formula  functional  net spin moment [μB per atom]
alpha-HfNBr  r2SCAN+rVV10  0.0